First-principles data

| Crystal | System | Theory | Remark | Result |
|---|---|---|---|---|
| isolated C⁰–Pb⁰ atom pair | lowest-energy electronic solution found, vs. two non-interacting atoms | scalar-relativistic CCSD(T) | not checked against measurements | interaction energy (0.7 Å apart) 265.4 eV |
| isolated Sr⁰–Nb⁰ atom pair | lowest-energy electronic solution found, vs. two non-interacting atoms | scalar-relativistic r2SCAN | not checked against measurements | interaction energy (1.3 Å apart) 56.67 eV; interaction energy (1.4 Å apart) 37.53 eV; interaction energy (1.5 Å apart) 24.66 eV; interaction energy (1.6 Å apart) 16.03 eV; interaction energy (1.8 Å apart) 6.582 eV; interaction energy (2 Å apart) 2.395 eV |
| isolated Zr⁰–Cd⁰ atom pair | lowest-energy electronic solution found, vs. two non-interacting atoms | scalar-relativistic ωB97M-V | not checked against measurements | interaction energy (0.7 Å apart) 955.2 eV; interaction energy (0.8 Å apart) 567.6 eV; interaction energy (0.9 Å apart) 343.5 eV; interaction energy (1 Å apart) 215.2 eV; interaction energy (1.1 Å apart) 139.2 eV; interaction energy (1.2 Å apart) 92.21 eV |
| isolated S⁰–Cl⁰ atom pair | lowest-energy electronic solution found, vs. two non-interacting atoms | scalar-relativistic Hartree-Fock | not checked against measurements | interaction energy (0.45 Å apart) 910.6 eV; interaction energy (0.5 Å apart) 679.1 eV; interaction energy (0.6 Å apart) 407.3 eV; interaction energy (0.7 Å apart) 264.4 eV; interaction energy (0.8 Å apart) 178.9 eV; interaction energy (0.9 Å apart) 121.0 eV |
| isolated N⁰–Pd⁰ atom pair | lowest-energy electronic solution found, vs. two non-interacting atoms | scalar-relativistic LDA | not checked against measurements | interaction energy (1.6 Å apart) -3.249 eV |
| isolated V⁰–Lu⁰ atom pair | lowest-energy electronic solution found, vs. two non-interacting atoms | scalar-relativistic r2SCAN | not checked against measurements | interaction energy (0.7 Å apart) 618.7 eV; interaction energy (0.8 Å apart) 353.1 eV; interaction energy (0.9 Å apart) 204.7 eV |
| isolated Mn⁰–In⁰ atom pair | lowest-energy electronic solution found, vs. two non-interacting atoms | scalar-relativistic r2SCAN | not checked against measurements | interaction energy (2.2 Å apart) 0.146 eV; interaction energy (2.4 Å apart) -0.616 eV; interaction energy (2.6 Å apart) -0.956 eV |
| an isolated pair of neutral He and O atoms | lowest electronic state found, relative to the separate atoms | scalar-relativistic MP2 | not checked against measurements | interaction energy (0.25 Å apart) 274.9 eV; interaction energy (0.3 Å apart) 178.2 eV; interaction energy (0.35 Å apart) 117.7 eV; interaction energy (0.4 Å apart) 78.73 eV; interaction energy (0.45 Å apart) 53.17 eV; interaction energy (0.5 Å apart) 36.20 eV |
| isolated Kr⁰–Ag⁰ atom pair | lowest-energy electronic solution found, vs. two non-interacting atoms | scalar-relativistic LDA | not checked against measurements | interaction energy (1.3 Å apart) 50.56 eV; interaction energy (1.4 Å apart) 33.12 eV; interaction energy (1.5 Å apart) 21.69 eV; interaction energy (1.6 Å apart) 14.13 eV; interaction energy (1.8 Å apart) 5.865 eV; interaction energy (2 Å apart) 2.323 eV |
| an isolated pair of neutral P and Cr atoms | lowest electronic state found, relative to the separate atoms | scalar-relativistic PBE0 | not checked against measurements | interaction energy (1.1 Å apart) 40.22 eV; interaction energy (1.2 Å apart) 25.58 eV; interaction energy (1.3 Å apart) 16.06 eV; interaction energy (1.4 Å apart) 9.610 eV; interaction energy (1.5 Å apart) 5.248 eV; interaction energy (1.6 Å apart) 2.345 eV |
| isolated P⁰–V⁰ atom pair | lowest-energy electronic solution found, vs. two non-interacting atoms | scalar-relativistic PBE0 | not checked against measurements | interaction energy (0.45 Å apart) 1001.0 eV; interaction energy (0.5 Å apart) 746.9 eV; interaction energy (0.6 Å apart) 444.9 eV; interaction energy (0.7 Å apart) 283.4 eV; interaction energy (0.8 Å apart) 178.1 eV; interaction energy (0.9 Å apart) 108.0 eV |
| an isolated pair of neutral P and W atoms | lowest electronic state found, relative to the separate atoms | scalar-relativistic Hartree-Fock | not checked against measurements; lacks spin-orbit coupling, which matters here | interaction energy (0.9 Å apart) 199.7 eV; interaction energy (1 Å apart) 127.4 eV; interaction energy (1.1 Å apart) 82.57 eV; interaction energy (1.2 Å apart) 53.70 eV; interaction energy (1.3 Å apart) 35.18 eV; interaction energy (1.4 Å apart) 22.89 eV |
| isolated Mn⁰–Fe⁰ atom pair | lowest-energy electronic solution found, vs. two non-interacting atoms | scalar-relativistic ωB97M-V | not checked against measurements | interaction energy (1.1 Å apart) 32.23 eV; interaction energy (1.2 Å apart) 18.81 eV; interaction energy (1.3 Å apart) 11.43 eV; interaction energy (1.4 Å apart) 7.747 eV; interaction energy (1.5 Å apart) 5.907 eV; interaction energy (1.6 Å apart) 4.477 eV |
| an isolated pair of neutral Tc and Sn atoms | lowest electronic state found, relative to the separate atoms | scalar-relativistic CCSD(T) | not checked against measurements | interaction energy (1.8 Å apart) 6.846 eV; interaction energy (2.2 Å apart) -1.252 eV; interaction energy (2.4 Å apart) -2.022 eV |
| isolated C⁰–P⁰ atom pair | lowest-energy electronic solution found, vs. two non-interacting atoms | scalar-relativistic Hartree-Fock | not checked against measurements | interaction energy (1.3 Å apart) 0.071 eV; interaction energy (1.4 Å apart) -1.817 eV |
| isolated Sc⁰–Se⁰ atom pair | lowest-energy electronic solution found, vs. two non-interacting atoms | scalar-relativistic LDA | not checked against measurements | interaction energy (2 Å apart) -5.024 eV |
| isolated Ag⁰–Os⁰ atom pair | lowest-energy electronic solution found, vs. two non-interacting atoms | scalar-relativistic LDA | not checked against measurements; lacks spin-orbit coupling, which matters here | interaction energy (1.1 Å apart) 158.5 eV; interaction energy (1.2 Å apart) 99.71 eV; interaction energy (1.3 Å apart) 62.91 eV; interaction energy (1.4 Å apart) 39.49 eV; interaction energy (1.5 Å apart) 24.57 eV; interaction energy (1.6 Å apart) 15.06 eV |
| isolated neutral Xe–Xe atom pair | lowest-energy electronic solution found, vs. two non-interacting atoms | scalar-relativistic CCSD(T) | the same calculation in r2SCAN missed its lab check on noble gases' repulsion below 80 eV | interaction energy (1.4 Å apart) 94.19 eV; interaction energy (1.5 Å apart) 69.77 eV; interaction energy (1.6 Å apart) 52.18 eV; interaction energy (1.8 Å apart) 30.62 eV; interaction energy (2 Å apart) 18.01 eV; interaction energy (2.2 Å apart) 10.50 eV |
| isolated Ca⁰–Re⁰ atom pair | lowest-energy electronic solution found, vs. two non-interacting atoms | scalar-relativistic PBE0 | not checked against measurements; lacks spin-orbit coupling, which matters here | interaction energy (1.6 Å apart) 8.454 eV; interaction energy (1.8 Å apart) 3.090 eV; interaction energy (2 Å apart) 1.013 eV; interaction energy (2.2 Å apart) 0.191 eV; interaction energy (2.4 Å apart) -0.064 eV |
| an isolated pair of neutral Co and Y atoms | lowest electronic state found, relative to the separate atoms | scalar-relativistic ωB97M-V | not checked against measurements | interaction energy (2 Å apart) -0.584 eV |
| isolated Ca⁰–Br⁰ atom pair | lowest-energy electronic solution found, vs. two non-interacting atoms | scalar-relativistic LDA | not checked against measurements | interaction energy (0.25 Å apart) 7657.5 eV; interaction energy (0.3 Å apart) 4987.7 eV; interaction energy (0.35 Å apart) 3443.6 eV; interaction energy (0.4 Å apart) 2472.2 eV; interaction energy (0.45 Å apart) 1755.1 eV; interaction energy (0.5 Å apart) 1264.4 eV |
| isolated Ar⁰–Pt⁰ atom pair | lowest-energy electronic solution found, vs. two non-interacting atoms | scalar-relativistic ωB97M-V | not checked against measurements; lacks spin-orbit coupling, which matters here | interaction energy (1.6 Å apart) 8.956 eV; interaction energy (1.8 Å apart) 3.026 eV; interaction energy (2 Å apart) 0.842 eV; interaction energy (2.2 Å apart) 0.169 eV; interaction energy (2.4 Å apart) 0.039 eV; interaction energy (2.6 Å apart) 0.069 eV |
| isolated Sr⁰–Cs⁰ atom pair | lowest-energy electronic solution found, vs. two non-interacting atoms | scalar-relativistic Hartree-Fock | not checked against measurements | interaction energy (0.35 Å apart) 8175.0 eV; interaction energy (0.4 Å apart) 5605.2 eV; interaction energy (0.45 Å apart) 4010.7 eV; interaction energy (0.5 Å apart) 2982.9 eV; interaction energy (0.6 Å apart) 1745.7 eV; interaction energy (0.7 Å apart) 1040.4 eV |
| an isolated pair of neutral Na and Ru atoms | lowest electronic state found, relative to the separate atoms | scalar-relativistic PBE0 | not checked against measurements | interaction energy (1.8 Å apart) 2.681 eV; interaction energy (2 Å apart) 0.775 eV; interaction energy (2.2 Å apart) -0.225 eV; interaction energy (2.4 Å apart) -0.729 eV |
| isolated Ne⁰–Co⁰ atom pair | lowest-energy electronic solution found, vs. two non-interacting atoms | scalar-relativistic Hartree-Fock | not checked against measurements | interaction energy (1.6 Å apart) 3.716 eV; interaction energy (1.8 Å apart) 1.996 eV; interaction energy (2 Å apart) 1.199 eV; interaction energy (2.2 Å apart) 0.764 eV; interaction energy (2.4 Å apart) 0.496 eV; interaction energy (2.6 Å apart) 0.322 eV |
| isolated Cu⁰–Pd⁰ atom pair | lowest-energy electronic solution found, vs. two non-interacting atoms | scalar-relativistic ωB97M-V | not checked against measurements | interaction energy (0.3 Å apart) 8416.1 eV; interaction energy (0.35 Å apart) 5652.9 eV; interaction energy (0.4 Å apart) 3918.5 eV; interaction energy (0.45 Å apart) 2816.9 eV; interaction energy (0.5 Å apart) 2053.2 eV; interaction energy (0.6 Å apart) 1068.2 eV |
| isolated Ti⁰–Kr⁰ atom pair | lowest-energy electronic solution found, vs. two non-interacting atoms | scalar-relativistic LDA | not checked against measurements | interaction energy (0.6 Å apart) 775.2 eV; interaction energy (0.7 Å apart) 480.0 eV; interaction energy (0.8 Å apart) 304.9 eV; interaction energy (0.9 Å apart) 195.1 eV; interaction energy (1 Å apart) 126.4 eV; interaction energy (1.1 Å apart) 84.02 eV |
| isolated Cd⁰–Ir⁰ atom pair | lowest-energy electronic solution found, vs. two non-interacting atoms | scalar-relativistic PBE0 | not checked against measurements | interaction energy (0.4 Å apart) 8176.4 eV; interaction energy (0.45 Å apart) 5665.6 eV; interaction energy (0.5 Å apart) 4046.9 eV; interaction energy (0.6 Å apart) 2216.5 eV; interaction energy (0.7 Å apart) 1270.5 eV; interaction energy (0.8 Å apart) 743.4 eV |
| isolated Co⁰–Ir⁰ atom pair | lowest-energy electronic solution found, vs. two non-interacting atoms | scalar-relativistic PBE0 | not checked against measurements; lacks spin-orbit coupling, which matters here | interaction energy (1.6 Å apart) 4.474 eV; interaction energy (1.8 Å apart) -0.417 eV; interaction energy (2 Å apart) -1.828 eV |
| isolated Se⁰–Pd⁰ atom pair | lowest-energy electronic solution found, vs. two non-interacting atoms | scalar-relativistic Hartree-Fock | not checked against measurements | interaction energy (1.4 Å apart) 26.50 eV; interaction energy (1.5 Å apart) 16.29 eV; interaction energy (1.6 Å apart) 9.747 eV; interaction energy (1.8 Å apart) 2.914 eV; interaction energy (2 Å apart) 0.325 eV |
| isolated Rh⁰–Xe⁰ atom pair | lowest-energy electronic solution found, vs. two non-interacting atoms | scalar-relativistic ωB97M-V | not checked against measurements | interaction energy (2.4 Å apart) -0.413 eV; interaction energy (2.6 Å apart) -0.571 eV |
| isolated Be⁰–Ta⁰ atom pair | lowest-energy electronic solution found, vs. two non-interacting atoms | scalar-relativistic PBE0 | not checked against measurements | interaction energy (0.45 Å apart) 641.4 eV; interaction energy (0.5 Å apart) 467.8 eV; interaction energy (0.6 Å apart) 264.0 eV |